Calculations on vanadium (V, which isn't a vacancy) on Al's site in wurtzite AlN (space group P63mc) (in its lowest form at each charge) with r2SCAN (remark: not checked against measurements) yield an algebraically smallest eigenvalue of P_ij, the elastic dipole tensor, in the +1 charge state with E_F at the valence-band edge (positive if the crystal expands) of -0.7 eV, an elastic dipole tensor, middle principal component, q = +1, E_F at VBM, positive if the defect expands the lattice of 0.4 eV and a maximum eigenvalue of the elastic dipole tensor P_ij for q = +1 and E_F = E_VBM (positive = expansive) of 6.4 eV. With HSE06, we obtain for F on O's site next to Zr on Hf's site in monoclinic HfO2 (space group P21/c) (in its lowest form at each charge) (remark: the supercell may bias an open shell's anisotropy; not checked against measurements) a lowest eigenvalue of the elastic dipole tensor in charge state 0 (positive for lattice expansion) of -1.1 eV, an intermediate eigenvalue of the elastic dipole tensor in charge state 0 (positive for lattice expansion) of 3.1 eV and a largest principal value of the elastic dipole tensor in charge state 0 (positive for lattice expansion) of 8.0 eV.